Computed values

Compound & System & Theory & Remark & Energy of the +2/+1 transition level relative to the valence-band edge of Al0.25Ga0.75N [eV] & Energy of the +1/0 transition level relative to the valence-band edge of Al0.25Ga0.75N [eV] \\
\hline
V_N–F complex near the Si3N4/polar Al0.25Ga0.75N interface & a-Si3N4, 1.2 Å from interface 1 on metal-polar Al0.25Ga0.75N(0001) & r²SCAN & one site in one model; a metastable level in HSE06; the same calculation in HSE06 missed its lab check & 2.16 & 1.65 \\